{"compound": "S substituting for Cu at the (101)[010] symmetric tilt grain boundary in θ-CuAl2", "system": "one solute atom per 0.92 nm²", "method": "DFT (r2SCAN)", "remark": "not checked against measurements; a lower structure of the clean boundary exists", "change in Griffith work of interfacial separation per solute atom (Rice-Wang, negative if embrittling), solute kept at the site where cleavage finds it [eV]": -1.52, "change in ideal work of separation per area, solute remaining where cleavage leaves it [J m-2]": -0.26, "as-cleaved fracture-surface segregation energy relative to substitutional solute in bulk CuAl₂ (negative = attractive) [eV]": -2.07}
{"compound": "N at the coincidence interface of Ir(111) with two sheets of graphene", "system": "one solute atom per 0.83 nm², matched at 13:16 surface cells, rotated by 13.9°, graphene strained by -0.5% and -0.5%", "method": "r2SCAN+rVV10", "remark": "the same calculation in r2SCAN missed its lab check; an idealized interface, with no sites tried inside the graphene", "solute-induced change in the work of separation per solute atom in the Rice-Wang model, solute on the Ir side after fracture (negative = embrittling) [eV]": -0.18, "segregation-induced change in ideal work of fracture per unit area, solute ending up on the Ir fracture surface [J m-2]": -0.03}
{"compound": "Co-site Mn at the Σ11 symmetric tilt grain boundary with (113) boundary plane and [11̄0] tilt axis in fluorite CoSi₂", "system": "one segregated atom for every 0.94 nm² of boundary", "method": "DFT (PBEsol)", "remark": "not checked against measurements; the fracture surfaces are metastable", "change in ideal work of separation per segregant atom, Rice-Wang thermodynamic model, segregant at its most favourable site on either fracture surface (negative if embrittling) [eV]": -0.08}
{"compound": "Si-site Cl at the commensurate B20 CoSi(001)/TiN(111) heterointerface, N-terminated on the TiN side", "system": "1.15 nm² of interface per solute atom, surface cell ratio 6:15, relative rotation 0°, residual TiN strain 1.5% / -2.4%", "method": "DFT (PBEsol)", "remark": "the same calculation in r2SCAN missed its lab check; an idealized interface, with no sites tried inside the TiN; the interface was relaxed in a higher electronic state", "change in Griffith work of interfacial separation per solute atom (Rice-Wang, negative if embrittling), solute on the TiN fracture surface [eV]": -1.56}
{"compound": "fcc Cu Σ13 (431)[1̄11] symmetric tilt grain boundary containing S", "system": "one segregated atom for every 0.98 nm² of boundary", "method": "DFT (r2SCAN)", "remark": "only its sign was checked against measurements", "change in ideal work of separation per segregant atom, Rice-Wang thermodynamic model, segregant at its most favourable site on either fracture surface (negative if embrittling) [eV]": -1.52, "segregation-induced change in ideal work of fracture per unit area, solute at its most stable site on either fracture surface [J m-2]": -0.25}
{"compound": "S substituting for Si at the coincidence interface of C54 TiSi2(001) with Ta-terminated WC-type TaN(0001)", "system": "one solute atom per 1.38 nm², matched at 7:19 surface cells, rotated by 4.2°, TaN strained by -1.2% and -1.8%, with a the shortest axis and c the longest", "method": "RPBE", "remark": "the same calculation in r2SCAN missed its lab check; an idealized interface, with no sites tried inside the TaN; the conductor would break within itself first", "change in Griffith work of interfacial separation per solute atom (Rice-Wang, negative if embrittling), solute on the TaN fracture surface [eV]": -1.94}
{"compound": "substitutional Cl on Mo sites at the (112)[11̄0] symmetric tilt grain boundary of C11b-MoSi₂", "system": "one segregated atom for every 0.82 nm² of boundary", "method": "RPBE", "remark": "not checked against measurements", "change in Griffith work of interfacial separation per solute atom (Rice-Wang, negative if embrittling), solute kept at the site where cleavage finds it [eV]": -4.66}
{"compound": "interstitial N at the coincidence interface of tetragonal MoSi2(110) with β-Si3N4(0001)", "system": "0.53 nm² of interface per solute atom, surface cell ratio 3:1, relative rotation 29.9°, residual Si₃N₄ strain 3.1% / 2.8%", "method": "DFT (r2SCAN)", "remark": "this method missed its lab check; an idealized interface, with no sites tried inside the Si3N4; the fracture surfaces are metastable", "change in Griffith work of interfacial separation per solute atom (Rice-Wang, negative if embrittling), solute on the MoSi₂ fracture surface [eV]": -0.69, "solute-induced change in the work of separation per unit area, with the solute left on the MoSi₂ fracture surface [J m-2]": -0.21}
{"compound": "interstitial H at the coincidence interface of B20 CoSi(001) with Ta-terminated WC-type TaN(0001)", "system": "1.54 nm² of interface per solute atom, surface cell ratio 8:21, relative rotation 0°, residual TaN strain -0.5% / -1.5%", "method": "DFT (PBEsol)", "remark": "the same calculation in r2SCAN missed its lab check; an idealized interface, with no sites tried inside the TaN; the interface was relaxed in a higher electronic state; the conductor would break within itself first", "change in Griffith work of interfacial separation per solute atom (Rice-Wang, negative if embrittling), solute on the TaN fracture surface [eV]": -1.31}
{"compound": "Mn segregant at the coincidence interface between Rh(111) and β-Si₃N₄(0001)", "system": "1.56 nm² of interface per solute atom, surface cell ratio 25:3, relative rotation 30°, residual Si₃N₄ strain 2% / 2%", "method": "DFT (r2SCAN)", "remark": "this method missed its lab check; an idealized interface, with no sites tried inside the Si3N4; the host has moments that may be an artifact", "solute-induced change in the work of separation per solute atom in the Rice-Wang model, solute on the Rh side after fracture (negative = embrittling) [eV]": 0.14, "segregation-induced change in ideal work of fracture per unit area, solute ending up on the Rh fracture surface [J m-2]": 0.01}
{"compound": "B substituting for Si at the coincidence interface of tetragonal WSi2(110) with Si-terminated 3C-SiC(111)", "system": "0.71 nm² of interface per solute atom, surface cell ratio 4:9, relative rotation 0.2°, residual SiC strain -1.7% / -2.5%", "method": "DFT (PBEsol)", "remark": "the same calculation in r2SCAN missed its lab check; an idealized interface, with no sites tried inside the SiC", "change in Griffith work of interfacial separation per solute atom (Rice-Wang, negative if embrittling), solute on the WSi₂ fracture surface [eV]": -0.10}
{"compound": "Th in the symmetric tilt Σ3(112)/[11̄0] GB of fcc Ir", "system": "one segregated atom for every 0.72 nm² of boundary", "method": "RPBE", "remark": "only its sign in r2SCAN was checked against measurements", "change in Griffith work of interfacial separation per solute atom (Rice-Wang, negative if embrittling), solute kept at the site where cleavage finds it [eV]": -1.87}
{"compound": "C_Si at the CoSi₂(111) (Si-terminated)/TaN(0001) (WC-type, Ta-terminated) coincidence interface", "system": "0.86 nm² of interface per solute atom, surface cell ratio 7:12, relative rotation 10.9°, residual TaN strain -2.2% / -2.2%", "method": "DFT (r2SCAN)", "remark": "this method missed its lab check; an idealized interface, with no sites tried inside the TaN; the conductor would break within itself first", "change in Griffith work of interfacial separation per solute atom (Rice-Wang, negative if embrittling), solute on the TaN fracture surface [eV]": 0.55, "solute-induced change in the work of separation per unit area, with the solute left on the TaN fracture surface [J m-2]": 0.10}
{"compound": "sulfur substituting for aluminum at the Σ9 (221)[11̄0] symmetric tilt grain boundary in CsCl-type NiAl", "system": "one segregated atom for every 0.74 nm² of boundary", "method": "RPBE", "remark": "not checked against measurements; the cut leaves faces that lie above the crystal's plain ones", "change in ideal work of separation per segregant atom, Rice-Wang thermodynamic model, segregant at its most favourable site on either fracture surface (negative if embrittling) [eV]": -1.94}
{"compound": "W substituting for Rh at the Σ3 (111)[1-10] symmetric tilt grain boundary in CsCl-type RhAl", "system": "one solute atom per 0.61 nm²", "method": "DFT (PBEsol)", "remark": "not checked against measurements; the fracture surfaces are metastable", "change in Griffith work of interfacial separation per solute atom (Rice-Wang, negative if embrittling), solute kept at the site where cleavage finds it [eV]": 0.90}
{"compound": "interstitial O at the coincidence interface of Al-terminated θ-CuAl2(001) with two sheets of graphene", "system": "one solute in every 1.08 nm², 3:20 surface cells coincident, 15° twist, graphene lattice strained by 3.5% and -0.4%", "method": "RPBE+D4", "remark": "the same calculation in r2SCAN missed its lab check; an idealized interface, with no sites tried inside the graphene", "Rice-Wang strengthening energy η per solute atom (η < 0 for embrittlement, solute on the graphene side after separation) [eV]": 5.22}
{"compound": "interstitial N at the coincidence interface of B20 CoSi(001) with Ru(0001)", "system": "1 solute per 0.96 nm², 5:15 surface unit cell match, twist angle 11.6°, Ru strain 2.5% and -1.4%", "method": "DFT (PBEsol)", "remark": "the same calculation in r2SCAN missed its lab check; an idealized interface, with no sites tried inside the Ru; the interface was relaxed in a higher electronic state; the conductor would break within itself first", "solute-induced change in the work of separation per solute atom in the Rice-Wang model, solute on the Ru side after fracture (negative = embrittling) [eV]": -1.88}
{"compound": "Cl substituting for Al at the coincidence interface of NiAl(110) with Ru(0001)", "system": "one solute atom per 0.93 nm², matched at 8:15 surface cells, rotated by 30°, Ru strained by -0.2% and -2.2%", "method": "DFT (PBEsol)", "remark": "the same calculation in r2SCAN missed its lab check; an idealized interface, with no sites tried inside the Ru; the conductor would break within itself first", "change in Griffith work of interfacial separation per solute atom (Rice-Wang, negative if embrittling), solute on the NiAl fracture surface [eV]": -2.87}
{"compound": "Ru substituting for Si at the (131) twin boundary in C54 TiSi2", "system": "one solute atom per 0.73 nm², with a the shortest axis and c the longest", "method": "RPBE", "remark": "not checked against measurements", "change in ideal work of separation per segregant atom, Rice-Wang thermodynamic model, segregant at its most favourable site on either fracture surface (negative if embrittling) [eV]": 0.24}
{"compound": "interfacial F at coincident Rh(111)/TiN(001)", "system": "1.00 nm² of interface per solute atom, surface cell ratio 16:11, relative rotation 4.3°, residual TiN strain 2.4% / -0.8%", "method": "DFT (PBEsol)", "remark": "the same calculation in r2SCAN missed its lab check; an idealized interface, with no sites tried inside the TiN", "solute-induced change in the work of separation per solute atom in the Rice-Wang model, solute on the Rh side after fracture (negative = embrittling) [eV]": -1.36}
{"compound": "interstitial O at the coincidence interface of NiAl(110) with bcc Ta(110)", "system": "1 solute per 0.70 nm², 2:3 surface unit cell match, twist angle 0°, Ta strain 0.1% and 0.1%", "method": "RPBE", "remark": "the same calculation in r2SCAN missed its lab check; an idealized interface, with no sites tried inside the Ta; the conductor would break within itself first", "solute-induced change in the work of separation per solute atom in the Rice-Wang model, solute on the Ta side after fracture (negative = embrittling) [eV]": -1.01}
{"compound": "O_i at the CoSi₂(111)/3C-SiC(111) CSL interface (both surfaces Si-terminated)", "system": "1.10 nm² of interface per solute atom, surface cell ratio 9:13, relative rotation 13.9°, residual SiC strain 1.5% / 1.5%", "method": "DFT (r2SCAN)", "remark": "this method missed its lab check; an idealized interface, with no sites tried inside the SiC; includes a transfer of charge that parted faces wouldn't have", "change in Griffith work of interfacial separation per solute atom (Rice-Wang, negative if embrittling), solute on the SiC fracture surface [eV]": -0.87, "solute-induced change in the work of separation per unit area, with the solute left on the SiC fracture surface [J m-2]": -0.13}
{"compound": "P at the coincidence interface of Cu(111) with N-terminated WC-type TaN(0001)", "system": "one solute atom per 0.66 nm², matched at 4:3 surface cells, rotated by 30°, TaN strained by -0.6% and -0.6%", "method": "DFT (r2SCAN)", "remark": "this method missed its lab check; an idealized interface, with no sites tried inside the TaN; the fracture surfaces are metastable", "solute-induced change in the work of separation per solute atom in the Rice-Wang model, solute on the Cu side after fracture (negative = embrittling) [eV]": -0.56, "segregation-induced change in ideal work of fracture per unit area, solute ending up on the Cu fracture surface [J m-2]": -0.14}
{"compound": "Pt-doped Σ5 (310)[001] symmetric tilt grain boundary of bcc Mo", "system": "one segregated atom for every 0.78 nm² of boundary", "method": "RPBE", "remark": "only its sign in r2SCAN was checked against measurements", "change in ideal work of separation per segregant atom, Rice-Wang thermodynamic model, segregant at its most favourable site on either fracture surface (negative if embrittling) [eV]": -0.86}
{"compound": "interstitial O at the coincidence interface of Al3Sc(111) with O-terminated α-quartz SiO2(0001)", "system": "one solute atom per 0.87 nm², matched at 3:4 surface cells, rotated by 30°, SiO2 strained by 1.7% and 1.7%", "method": "RPBE", "remark": "the same calculation in r2SCAN missed its lab check; an idealized interface, with no sites tried inside the SiO2; the partner has distorted; a lower structure may exist; the conductor would break within itself first; the fracture surfaces are metastable; the bare oxygen-rich face may have a lower form", "change in Griffith work of interfacial separation per solute atom (Rice-Wang, negative if embrittling), solute on the Al₃Sc fracture surface [eV]": 0.48}
{"compound": "F interstitial at the coincidence interface between tetragonal WSi₂(110) and Ta-terminated TaN(0001) (WC structure)", "system": "0.71 nm² of interface per solute atom, surface cell ratio 4:9, relative rotation 0.2°, residual TaN strain 3.1% / 2.3%", "method": "RPBE", "remark": "the same calculation in r2SCAN missed its lab check; an idealized interface, with no sites tried inside the TaN; the conductor would break within itself first", "change in Griffith work of interfacial separation per solute atom (Rice-Wang, negative if embrittling), solute on the WSi₂ fracture surface [eV]": -2.86}
{"compound": "Cl substituting for Si at the metastable form of the coincidence interface of C54 TiSi2(001) with N-terminated wurtzite AlN(000-1)", "system": "0.79 nm² per solute atom, 4:9 coincidence of surface unit cells, 0.1° in-plane rotation, strain in AlN of 2.5% and 1.9%, a-axis shortest and c-axis longest", "method": "DFT (PBEsol)", "remark": "the same calculation in r2SCAN missed its lab check; an idealized interface, with no sites tried inside the AlN; the clean interface may be only metastable; the conductor would break within itself first; includes a transfer of charge that parted faces wouldn't have", "change in Griffith work of interfacial separation per solute atom (Rice-Wang, negative if embrittling), solute on the AlN fracture surface [eV]": 0.14}
{"compound": "Th solute at the Ir(111)∥bcc-Ta(110) CSL interface", "system": "1 solute per 0.77 nm², 6:5 surface unit cell match, twist angle 19.5°, Ta strain 0.8% and -1.3%", "method": "DFT (PBEsol)", "remark": "the same calculation in r2SCAN missed its lab check; an idealized interface, with no sites tried inside the Ta; the conductor would break within itself first", "solute-induced change in the work of separation per solute atom in the Rice-Wang model, solute on the Ir side after fracture (negative = embrittling) [eV]": -3.55}
{"compound": "interfacial B in the Mo(110)/Ta-TaN(0001) coincidence interface (Ta-terminated TaN, WC structure type)", "system": "1.05 nm² of interface per solute atom, surface cell ratio 15:14, relative rotation 0.4°, residual TaN strain 1.4% / -0.7%", "method": "RPBE", "remark": "the same calculation in r2SCAN missed its lab check; an idealized interface, with no sites tried inside the TaN", "solute-induced change in the work of separation per solute atom in the Rice-Wang model, solute on the Mo side after fracture (negative = embrittling) [eV]": 0.27}
{"compound": "interstitial H at the coincidence interface of Al3Sc(111) with Ti-terminated TiN(111)", "system": "one solute atom per 0.87 nm², matched at 1:4 surface cells, rotated by 0°, TiN strained by -3.4% and -3.4%", "method": "DFT (PBEsol)", "remark": "the same calculation in r2SCAN missed its lab check; an idealized interface, with no sites tried inside the TiN; the conductor would break within itself first", "change in Griffith work of interfacial separation per solute atom (Rice-Wang, negative if embrittling), solute on the TiN fracture surface [eV]": -0.64}
{"compound": "Si substituting for Ru at the coincidence interface of RuAl(110) with Ti-terminated TiN(111)", "system": "one solute atom per 1.64 nm², matched at 13:21 surface cells, rotated by 11.3°, TiN strained by 1.7% and -1.2%", "method": "DFT (r2SCAN)", "remark": "this method missed its lab check; an idealized interface, with no sites tried inside the TiN; the conductor would break within itself first", "change in Griffith work of interfacial separation per solute atom (Rice-Wang, negative if embrittling), solute on the RuAl fracture surface [eV]": -1.10, "solute-induced change in the work of separation per unit area, with the solute left on the RuAl fracture surface [J m-2]": -0.11}
{"compound": "Si substituting for Sc at the coincidence interface of Al3Sc(111) with Ta-terminated WC-type TaN(0001)", "system": "one solute atom per 0.87 nm², matched at 1:4 surface cells, rotated by 0°, TaN strained by -1.6% and -1.6%", "method": "RPBE", "remark": "the same calculation in r2SCAN missed its lab check; an idealized interface, with no sites tried inside the TaN; the conductor would break within itself first", "change in Griffith work of interfacial separation per solute atom (Rice-Wang, negative if embrittling), solute on the TaN fracture surface [eV]": -0.28}